First-principles data

r2SCAN predicts that HgCdO2 [#12] (at 300 K) has a lattice thermal conductivity of 11 W/(m K), an isotopically pure lattice thermal conductivity of 11 W/(m K), a lattice thermal conductivity in 100 nm grains of 6.6 W/(m K), a lattice thermal diffusivity of 5.1 mm²/s, an isochoric heat capacity of 2.18 MJ/(m³ K) and a heat capacity weighted anharmonic linewidth percent of frequency of 3.0. r2SCAN gives Li2C2 [#71] a static permittivity of 6.1.